First-principles data

| Compound | Case | Method | Remark | Result |
|---|---|---|---|---|
| the reaction SiH2Cl2* → SiHCl2* + H* on Si-terminated C54-TiSi2(111) precovered with 4.4 CH3CH(CH3)O per nm² | 1.36 nm² cell | rev-vdW-DF2 | this method missed its lab check on clean surfaces' barriers; the surface itself rearranges; the layer rearranges into a lower form than its reference; an adsorbed state may be short-lived; the layer has a lower arrangement that the search missed; counts from the reactant's rearranged layer; the top may be too high, as its layer is in a higher form than the reactant's; the search may have missed a lower arrangement of the layer; getting through the layer probably has a higher barrier | intrinsic activation energy of the surface step, from the adsorbed reactant 1.14 eV |
| AlH₂F_ads → AlH₂_ads + F_ads on aluminum-terminated NiAl(100) | - | rev-vdW-DF2 | this method missed its lab check | intrinsic activation energy of the surface step, from the adsorbed reactant 0.39 eV; ETS relative to the gas-phase reactant -2.20 eV |
| decomposition of surface-bound CH₃CHCH₂ to surface-bound CH₂CHCH₂ and hydrogen adatom on Rh(100) | - | r2SCAN+rVV10//rev-vdW-DF2 | the same calculation in rev-vdW-DF2 missed its lab check | intrinsic activation energy of the surface step, from the adsorbed reactant 0.19 eV; ETS relative to the gas-phase reactant -1.52 eV |
| CH₃N(CH₃)NH* dissociation into N(CH₃)₂* and NH* on the Hf/N-terminated HfN(100) surface | - | optB88-vdW//rev-vdW-DF2 | the same calculation in rev-vdW-DF2 missed its lab check | intrinsic activation energy of the surface step, from the adsorbed reactant 0.70 eV |